Calculated properties

* InGaZnO4 in the amorphous phase, O atom (bonded to 2 In and 1 Zn; 2.93 Å from the defect) at an O vacancy (charge +2; the missing O was bonded to 1 Ga and 3 Zn; nearest metals Zn at 2.1 Å, Zn at 2.6 Å, Zn at 2.7 Å, Ga at 2.9 Å and In at 3.5 Å): HSE06 on r2SCAN geometries (remark: such values missed their lab check; a learned potential made the glass) ¹⁷O quadrupolar coupling constant C_Q 6.78 MHz